DFT results

Calculations on AlGaTe2Se in No. 36 with r²SCAN+D3(BJ) yield a highest zone-center phonon frequency of the computed cell of 299.2 cm-1 and a ΔH_mix relative to GaAlSe3 (Cmc21) and GaAlTe3 (Cmc21) of 10.99 meV/atom.